Calculated properties

According to r²SCAN, Mg4TaN4 in C2/m (remark: the magnetic order is undecided) has a largest atomic moment of 0.14 μB, a magnetisation of 0.03 T, a size of the spin polarisation at Fermi level of 20 % and a lead of parallel spins over the best other order of 3 meV per magnetic atom.
At the r²SCAN level, zirconium nitride fluoride (ZrNF) in No. 216 shows a shear modulus of 74 GPa and a Young's modulus of 199 GPa.
At the r²SCAN level, Cu2Ge2O5 in No. 2 shows a volume of 12.2 Å³/atom.
According to GGA-PBEsol, the (0001) Co8AlSi4 surface in No. 166 has a surface energy of 2.08 J/m2.
At the r2SCAN+rVV10 level, tellurium(VI) oxide (TeO3) in No. 63 shows a net moment of 0.00 μB/atom.
According to r2SCAN+rVV10, Pt2ZrSe4 in No. 12 has a volume of 21.8 Å³/atom.
According to r2SCAN+U, Cu3O2(O2) in No. 2 has a largest atomic moment of 0.63 μB, a magnetisation of 0.00 T and a lead of parallel spins over the best other order of -47 meV per magnetic atom.
According to r²SCAN, Mn8Si in Fmm2 has a largest atomic moment of 3.62 μB, a magnetisation of 0.51 T and a size of the spin polarisation at Fermi level of 1 %.
At the r²SCAN level, MoAgSi2 in P4mm shows a volume of 14.7 Å³/atom.
According to r²SCAN, Co3Rh5 in R-3m has a largest atomic moment of 2.20 μB, a magnetisation of 0.33 T, a size of the spin polarisation at Fermi level of 6 % and a lead of parallel spins over the best other order of -28 meV per magnetic atom.
At the HSE06 level, RhSbSe3 in No. 62 shows a calculated band gap of 0.90 eV.
At the HSE06 level, LiLa4MoTc2O12 in No. 2 shows a largest atomic moment of 1.64 μB, a magnetisation of 0.14 T and a lead of parallel spins over the best other order of -130 meV per magnetic atom.